DFT results

PET-MAD predicts that the Rh1 Sc1 Si1 (101) surface (Pnma) has an adsorption energy of whole N2 by a learned potential, which relaxed the structures of -0.80 eV.
DFT-r2SCAN gives Br1 Na3 O4 W1 (P4/nmm) a formation energy of -2.20 eV/atom.
DFT-PBEsol gives C1 Sn2 Ta2 (P-3m1) a density of 11.21 g/cm³ and a states at Fermi level of 0.44 per eV per atom.
r2SCAN+rVV10 predicts that Mn(OH)₂·2H₂O (C2/m) has a largest atomic moment of 2.49 μB and a magnetisation of 0.45 T.
HSE (33% exact exchange) with charged-cell correction gives GaP grown in a hydrogen ambient (10^−2 bar, 900 °C, anion share 0.45) with Be at a doping level of 10^17.7 cm⁻³ and given a post-growth anneal at 500 °C an acceptor level of 0.0392 eV.
r2SCAN+rVV10 predicts that the H2 Nb2 Sn1 Ti1 (120) surface (Ama2) has a surface energy of 2.00 J/m2.
DFT-r2SCAN predicts that Al3 C3 Nd1 (P6₃/mmc) has a density of 4.71 g/cm³ and a states at Fermi level of 0.05 per eV per atom.
DFT-r2SCAN gives O6 Pb2 Te1 Zn1 (R-3) a formation energy of -1.30 eV/atom.
VASP (PBE+U) gives Al₁₀Ga₂₂In₄N₃₆:Cd a barrier to hole capture of 0.135 eV and a luminescence energy of 2.28 eV.
DFT-r2SCAN gives the 1H-CaAlSi (0001) surface a surface energy of 0.99 J/m2.
DFT-PBE predicts that Be1 Ni3 (Pm-3m) has a magnetic moment of 0.31 μB/atom.
Our DFT code (PBEsol) gives ZrO2: monoclinic ZrO2 with 2 Al and 1 O added, and 2 Zr removed, in charge state −1, structure 24ddd7 an energy from the start of 0.47 eV.
DFT-r2SCAN gives Pt2GeTe (P3m1) a density of 11.24 g/cm³, a cohesive energy of 4.68 eV/atom and a states at Fermi level of 0.419 per eV per atom.
RPBE gives the Mo7 N12 W1 (001) surface (Cm) an adsorption energy of H by RPBE of -1.73 eV.
DFT-r2SCAN gives Ga6 La3 Sr1 (Amm2) a formation energy of -0.72 eV/atom.
DFT-r2SCAN gives Be2 Ir1 Pt1 (Fm-3m) a volume of 11.0 Å³/atom.
DFT-r2SCAN predicts that Ca2 O1 Sn1 Sr1 (P4/mmm) has a magnetic moment of 0.00 μB/atom.
DFT-r2SCAN gives C2 Gd2 I1 (C2/m) a largest atomic moment of 6.90 μB, a magnetisation of 0.00 T, a size of the spin polarisation at Fermi level of 0.0 % and a lead of parallel spins over the best other order of -12 meV per magnetic atom.
DFT-r2SCAN gives Cu1 K1 Te4 Y2 (P2/m) a volume of 31.8 Å³/atom.
DFT-r2SCAN predicts that Ir8 Mg3 Sn3 Tl4 (P4/mmm) has a formation energy of -0.14 eV/atom.
DFT-PBEsol gives 10 µm of 3C-SiC, doped to 1e16 cm⁻³ an energy above the binaries of 0.0 meV per atom.
DFT-r2SCAN predicts that BaPd2Si (Pnma) has a formation energy of -0.75 eV/atom.
r2SCAN+rVV10 predicts that the (110) face of nickel digermanide (NiGe₂) (Fm-3m) (NM calculation) has a surface energy of 1.10 J/m2.
VASP (mBJ) gives a cubic (3C) C drift region of thickness 10 µm and dopant density 5 × 10^15 cm^-3 a breakdown voltage of 2100 V, an electrons' drift velocity at breakdown of 1.76 10⁷ cm/s and a holes' ionisation threshold of 7.11 eV.